Compound  Symmetry  Functional  Result
Ba2UOsO8  P-1  r²SCAN  calculated smallest direct gap including spin–orbit coupling (SOC) 0.63 eV
La3PtGa3  C2/m  r²SCAN  stiffness matrix element C46 12.2 GPa
Sr2AuGe  P21/m  r²SCAN  principal component of the electric field gradient at the germanium site -6.56 ×10²¹ V/m²; asymmetry parameter of the electric field gradient at Ge 0.60; absolute value of the nuclear quadrupole coupling constant of germanium 31.1 MHz; highest-frequency Ge NQR line 5.03 MHz
LaAuBi2  I4/mmm  r2SCAN+rVV10  shear modulus G 22.7 GPa; modulus of elasticity in tension 61.3 GPa; Poisson's coefficient ν 0.35; density 11.3 g/cm^3; bulk modulus of elasticity 66.3 GPa; A_U 0.81
TlPbI2Br  Cmcm  r2SCAN+rVV10  valence-band separation E_v1 − E_v2 0.13 eV
Au2SnF8  P-1  r2SCAN+rVV10  stiffness matrix element C45 3.3 GPa; stiffness matrix element C46 3.5 GPa; stiffness matrix element C56 9.7 GPa
EuCuP  P63/mmc  r²SCAN  mean interband ε″ (800–2500 nm) 9.0
W10Si3B3  Fmm2  r²SCAN  D(E_F) 0.51 per eV per atom
RhPdZn2  P4/mmm  r²SCAN  plasma frequency ω_p 5.70 eV; root mean square (RMS) electron velocity on the Fermi surface 9.11 ×10⁵ m/s; ρ_0 × λ 14.2 ×10⁻¹⁶ Ω m²; lowest free-carrier plasma energy 5.55 eV; maximum Drude plasma frequency 5.77 eV; resistivity scaling figure of merit ρλ for the best axis 13.8 ×10⁻¹⁶ Ω m²
Ba2AuPaTe5  Cmc21  r2SCAN+rVV10  nearest-neighbour Au–Te distance 2.75 angstrom; nearest-neighbour Pa–Te distance 2.93 angstrom; nearest-neighbour Ba–Te distance 3.35 angstrom
ScRu2GaC  Cmcm  r²SCAN  nearest-neighbour Ru–C distance 1.83 angstrom; nearest-neighbour Sc–C distance 2.45 angstrom; nearest-neighbour Ru–Ga distance 2.49 angstrom
Ca2Bi2O2S3  C2/m  r²SCAN  stiffness matrix element C11 92.0 GPa; stiffness matrix element C12 44.1 GPa; stiffness matrix element C13 34.2 GPa; stiffness matrix element C22 123 GPa; stiffness matrix element C23 29.9 GPa; stiffness matrix element C33 103 GPa
Ac2ZnCrO6  P4/mmm  r2SCAN+U shifted to the HSE06 gap  calculated absorption edge offset above E_g 0.83 eV; photon energy hν at the 10 per micron onset of direct absorption 4.34 eV; linear absorption coefficient (direct transitions, 589 nm) 0.20 per μm; maximum theoretical PV efficiency for a 0.5-micrometer-thick absorber (direct absorption only) 9.7 %
CaLa2Co9  R-3m  r²SCAN  average Bader volume of Ca 12.5 Å3; average Bader volume of La 20.1 Å3; average Bader volume of Co 14.8 Å3
LaIr2Al9  I41/amd  r²SCAN  CIELAB lightness 80; CIELAB a* (+ red, − green) 1; CIELAB b* (+ yellow, − blue) 1; CIE 1976 a,b chroma 1
C24H16Cl4Hg2N6  P-1  r2SCAN+rVV10  nearest-neighbour C–H distance 1.08 angstrom; nearest-neighbour C–N distance 1.33 angstrom; nearest-neighbour Hg–Cl distance 2.38 angstrom